r²SCAN predicts that the 12 O atoms (those within 4 Å of the defect) at an O vacancy holding one H (charge +1; as H on metal; the missing O was bonded to 1 In, 1 Ga and 1 Zn; nearest metals Zn at 1.9 Å, In at 2.1 Å, Ga at 2.7 Å, Zn at 3.4 Å and Zn at 3.4 Å) in low-density amorphous InGaZnO4 (5.53 g/cm³) (remark: not checked against measurements; a learned potential made the glass; includes a lasting rearrangement of the glass; without the cell's charged background, about 0.2 eV higher per unit of positive charge) has an initial-state ⟨E_B(defect) − E_B(no defect)⟩ for the O 1s level of the same atoms of 0.07 eV.